compound & symmetry & method & result \\
\hline
Li4MnFe3(BO3)4 & P1 & r²SCAN+U & electron mass (at 11° from c) 0.94 m_e; electron mass (at 9° from [1−10]) 1.2 m_e; electron mass (at 12° from [110]) 1.6 m_e \\
CsErNb6Br18 & P-31c & r²SCAN+rVV10 & quadrupole coupling size (Nb) 20.8 MHz; highest NQR line (Nb) 3.46 MHz \\
Y2Pd6P & Fm-3m & r2SCAN & mean Bader basin volume (Y) 14.5 Å³; mean Bader basin volume (Pd) 19.3 Å³; mean Bader basin volume (P) 12.6 Å³ \\
GdNi2P2 & I4/mmm & r2SCAN & unscreened plasma energy of free electrons 4.02 eV; least unscreened plasma energy over polarisations 3.80 eV; lowest plasmon 18.42 eV; sunlight absorbed by an opaque piece 48 %; daylight through a 10 nm film 30 %; width of hyperbolic range 0.00 eV \\
SrPd3Sb & Imma & r2SCAN & colour CIELAB (L*) 76; colour CIELAB (a*) 2; colour CIELAB (b*) 1; colour CIELAB (C*) 2 \\
WCrIr6 & P4/mmm & r2SCAN & electrons per atom (filled shells, W 5d) 4.8; band centre from the Fermi level (filled shells, W 5d) -3.96 eV; electrons per atom (filled shells, Cr 3d) 4.9; band centre from the Fermi level (filled shells, Cr 3d) -2.41 eV; electrons per atom (filled shells, Ir 5d) 7.9; band centre from the Fermi level (filled shells, Ir 5d) -3.77 eV \\
TiNbO4 & Cmmm & r²SCAN+U & reflectance (450 nm) 14 %; reflectance (550 nm) 9 %; reflectance (633 nm) 15 %; reflectance (650 nm) 16 % \\
Ni4SnAs3 & Imm2 & r2SCAN & calculated band gap with spin-orbit coupling 0.00 eV \\
L12 NbIr3 & - & r2SCAN & mean Bader charge (Nb) 1.68 e; mean Bader charge (Ir) -0.56 e \\
NbVAs & Pnma & r2SCAN & electrons per atom (filled shells, As 4p) 3.6; band centre from the Fermi level (filled shells, As 4p) -5.24 eV \\
Rh2BiSb & P-6m2 & r2SCAN & wavelength (dip in reflectance) 390 nm; reflectance (dip in reflectance) 36 % \\
C12H20F2GeN2O2 & C2/c & r²SCAN+rVV10 & field gradient Vzz (F) 12.1 ×10²¹ V/m²; field gradient's asymmetry (F) 0.05 \\